Calculated properties

compound & symmetry & functional & remark & highest zone-center phonon [cm⁻¹] \\
\hline
cubic intermetallic Pd₇Cu & Fm3̄m, #225 & EAM (force field) & without LO-TO splitting & 224 \\